DFT results

[DD-PBE0 on HSE06 geometries] 4H-SiC (No. 186), Zn_Si, 4H polytype, charge +1, spin 3/2, on the hexagonal site of Si, about C3v symmetry, nucleus: Si with 4 C at 1.87 to 1.88 Å, 1.87 Å from the atom with the most spin, mean of 3 alike: net spin on the atom (in its Voronoi cell) = 0.007 electrons
[B3LYP-D4/C-PCM] intermediate in the aqueous cleavage of the Si-H bond of Si(GeH3)3-H (a cluster model of SiGe) by water, 3 further explicit waters, in pure water, associative path; at this point: adduct: Si-H distance (bond to the leaving group) = 1.492 Å, Si-O distance (new bond) = 1.858 Å, angle between the new bond and the bond to the leaving group = 92 degrees
[HSE06-D3//r2SCAN+rVV10] SiH3 adsorbate on a bare silicon (100) substrate, p(2×2) buckled-dimer surface, coverage 0.85 per nm², reacted: split into SiH (on Si) and 2 × H (on Si), 2 Si-H bonds opened (remark: the same calculation in r2SCAN+rVV10 missed its lab check; other products may be lower): reactive adsorption energy from the gas (negative if exothermic) = -3.63 eV
[r2SCAN+rVV10] wurtzite-type Al0.67Sc0.33N with zinc substituted on 2.08% and silicon on 2.08% of the cation sites, 0 GPa, Al30Sc16SiZnN48 quasirandom supercell, single configuration: effective coordination number of Si = 4.0, mean bond length of Si = 1.791 Å, effective coordination number of N = 3.8, mean bond length of N = 1.942 Å
[PBEsol] scandium-doped rocksalt ZnO, dopant site fraction 4.17%, compensating cation-vacancy site fraction 2.08%, 0 GPa, Zn45Sc2O48 quasirandom supercell, single configuration: lattice constant a = 4.269 Å
[harmonic transition-state theory on optB88-vdW//rev-vdW-DF2] CHNC* → CH* + CN* reaction on nickel-terminated δ-Ni2Si(100) (axes b < a < c) (remark: the same calculation in rev-vdW-DF2 missed its lab check on barriers): log10 of the forward rate constant in s⁻¹ (200 °C) = 5.8, log10 of the forward rate constant in s⁻¹ (300 °C) = 7.1, log10 of the forward rate constant in s⁻¹ (400 °C) = 8.0, log10 of the backward rate constant in s⁻¹ (300 °C, per site at unit coverages) = 1.6
[transition-state theory on CCSD(T)//PBE0-D3(BJ)] the gas-phase reaction Si(NHtBu)(OMe)3 → Si(NH2)(OMe)3 + Me2C=CH2 (remark: not checked against measurements): log10 of the high-pressure rate constant in s⁻¹ (200 °C) = -20.0, log10 of the high-pressure rate constant in s⁻¹ (300 °C) = -14.1, log10 of the high-pressure rate constant in s⁻¹ (400 °C) = -9.9
[HSE06 on r2SCAN geometries] amorphous In-Ga-Zn oxide (In:Ga:Zn = 1:3:2), Ga atom (neighbours O at 1.82, 1.82 and 1.83 Å; nearest metal Zn at 2.84 Å; 1.92 Å from the defect) with the most spin in its sphere at an O vacancy (charge +1; the missing O was bonded to 2 Ga and 1 Zn; nearest metals Ga at 1.8 Å, Ga at 1.9 Å, Zn at 2.7 Å, Ga at 3.5 Å and Zn at 3.6 Å) (remark: a learned potential made the glass; this form is never the stable one in HSE06): net s spin on the atom (in its PAW sphere) = 0.052 electrons, net p spin on the atom (in its PAW sphere) = 0.080 electrons, net d spin on the atom (in its PAW sphere) = 0.012 electrons
[optB88-vdW//rev-vdW-DF2] RuH2(PF3)4 + H → RuH(PF3)4 + H2 reaction with all species adsorbed on Ru(0001) (remark: this method puts whole depositions too far uphill; an adsorbed state has a lower form, perhaps behind a barrier; a bond is so stretched that an adsorbate may be little more than its pieces): reaction energy (each species adsorbed separately) = -1.04 eV
[ωB97M-V//ωB97X-D3(BJ)] gas-phase dissociation SiF(OMe)2⁻ → Si(OMe)2 + F⁻ (remark: not checked against measurements): dissociation energy at 0 K = 2.84 eV
[HSE06 on r2SCAN+rVV10 geometries] polar orthorhombic (Pca21) ZrO2 with Ba on 3.12% of the cation sites and compensating vacancies on 1.56% of the O sites, film orientation (111), biaxial strain -1%, one Zr31BaO63 SQS, switching path: uniform, polar ↔ spacer layer swap: computed band gap (at the transition state) = 5.3 eV
[PBEsol] polar orthorhombic (Pca21) ZrO2 with Yb on 6.25% of the cation sites and compensating vacancies on 1.56% of the O sites, stress-free, one quasi-random Zr30Yb2O63 cell (remark: not checked against measurements): Hill bulk modulus = 205 GPa, Hill shear modulus = 95 GPa
[rev-vdW-DF2//r2SCAN+rVV10] amorphous TiO2 with 4.1 OH per nm², reaction MoCp2H2 → MoH(C5H5)2* + H* (MoCp2H2 = bis(cyclopentadienyl)dihydridomolybdenum), 1.46 nm² cell (remark: not checked against measurements; one patch of a glass that a learned potential made): reaction energy (from the separated reactants to the adsorbed products) = 0.33 eV
[PBEsol] polar orthorhombic (Pca21) ZrO2 with Ce on 12.5% of the cation sites, with the dopants clustered on neighbouring sites, stress-free, Zr28Ce4O64 cell, single domain, axis 1 the long one and 3 along the polarization as counted from fluorite (remark: not checked against measurements): piezoelectric constant e33 = -1.66 C/m², piezoelectric constant e31 = -1.24 C/m², piezoelectric constant e32 = -1.68 C/m², piezoelectric constant e15 = -0.14 C/m², piezoelectric constant e24 = 0.77 C/m²
[r2SCAN+rVV10] clean Ge(001)-2×1, reaction Sn (second layer) + Ge (top layer) → Sn (top layer) + Ge (second layer) (direct exchange between the top two layers; the two bonded atoms swap places directly, with no adatom or vacancy to help), 2.56 nm² cell (remark: a bare dimer is flat rather than buckled in some state; a structure isn't fully relaxed; its electronic state is in doubt): zero-point correction to the activation barrier = -0.02 eV
[r2SCAN] Ir interstitial in carbon-doped oxide (SiCOH) with CH3:Si = 2:3, q = +1, mean over supercells (remark: the glass is a bond-switching model): Bader charge of Ir (at the start of migration) = 0.08 e, net spin moment (at the start of migration) = 0 μB, distance from Ir to its nearest atom (at the start of migration) = 1.55 Å, strain energy of the glass (at the start of migration) = 8.36 eV
[LAK on r2SCAN geometries] a-InGaZnO (In:Ga:Zn = 1:1:2), Zn atom (bonded to 4 O at 1.95 to 2.08 Å), pristine, quenched model 5 (remark: such values missed their lab check; a learned potential made the glass): quadrupole coupling C_Q of ⁶⁷Zn = -20.6 MHz
[r2SCAN ΔSCF] α-quartz SiO2 (P3221), Zr on Si's site next to interstitial Li, charge +1, atom: O with 1 Si at 1.63 Å, 1 Li at 1.97 Å and 1 Zr at 1.99 Å, 2.0 Å from the defect (remark: such values missed their lab check): core-level O 1s binding-energy shift (relative to the perfect crystal) = 0.39 eV, initial-state part of the O 1s shift (relative to the perfect crystal) = 0.99 eV, final-state (screening) part of the O 1s shift (relative to the perfect crystal) = -0.60 eV
[HSE06] SiO2 on Si0.75Ge0.25(110) strained to Si, Si atom (bonded to 2 Si at 2.32 to 2.33 Å and 1 Ge at 2.34 Å; 0.0 Å from the defect's centre; 0.9 Å into the Si0.75Ge0.25 from the interface) at a Si dangling bond (backed by two Si and one Ge) (charge 0; spin moment 1 μB; 0.9 Å into the Si0.75Ge0.25 from the interface) in a stack (remark: one small model of the interface): intrinsic-atomic-orbital (IAO) charge of Si (ground state) = -0.10 e
[r2SCAN] zinc-blende GaP, H interstitial migration, path: the lowest for long-range travel, charge -1 (remark: not checked against measurements): migration barrier at a hydrostatic volume change of -1.5% = 0.937 eV, migration barrier at a hydrostatic volume change of +1.5% = 0.944 eV, migration barrier at -2% biaxial strain in the (001) plane in the most favourable orientation = 0.876 eV, migration barrier at -1% strain under uniaxial stress along [110] in the most favourable orientation = 0.919 eV
[ωB97X-D3(BJ)] gaseous MoO(OEt), name: ethoxooxomolybdenum: shortest Mo-O distance (center to ligand) = 1.675 Å, longest Mo-O distance (center to ligand) = 1.877 Å, O-Mo-O angle = 140 degrees
[LC-ωPBE-D3(BJ)/SMD//B3LYP-D4] the aqueous cleavage of the Si-Si bond of SiH(SiH3)2-SiH3 (a cluster model of silicon) by OH⁻, 3 further explicit waters, etchant at 1 mol/L, associative path (remark: this method missed its lab check; the change with temperature is unreliable): log10 of the Eyring rate per bond in s⁻¹ (80 °C, 1 mol/L of etchant) = -1.1
[HISS] Si2N2O (Cmc21), Sn on Si's site, net spin 1 μB at charge -1 and 0 μB at charge -2 (remark: one charge is never the lowest (negative U); one vibration describes it poorly; such values missed their lab check): Huang Rhys factor (charge -1, from the geometry of charge -2) = 70, effective phonon energy (charge -1, along the -1/-2 configuration coordinate) = 30 meV, Huang Rhys factor (charge -2, from the geometry of charge -1) = 39, effective phonon energy (charge -2, along the -1/-2 configuration coordinate) = 48 meV, emission width at 0 K (hole capture at charge -2) = 0.59 eV
[r2SCAN+rVV10] (111) SrF2, reaction SrH* + F* → Sr vacancy + SrHF(g) at a top Sr atom (originally bonded to 7 F), A = 1.29 nm² per surface cell (remark: not checked against measurements): desorption energy of the etch product = 6.55 eV